Calculated properties

Formula, System, Method, Remark, E_B(Zn 2p3/2) − E_B(substrate Zn 2p3/2) [eV], Zn 2p3/2 BE shift from the substrate line (initial-state part only) [eV]
"hydroxylated wurtzite ZnO(0001), with 5.6 bridging OH per nm²", "surface Zn atom (bonded to 4 O; 1.3 Å below the adsorbate-free surface's top heavy atom; one of 2 alike) beside intact adsorbed NH3, coverage 0.92 per nm²", r2SCAN ΔSCF on r2SCAN+rVV10 geometries, the slab has an unscreened polarization field; the slab's own field lowers the top's lines by roughly 0.2 eV against the substrate's; a bond of the surface opens, 0.41, 0.21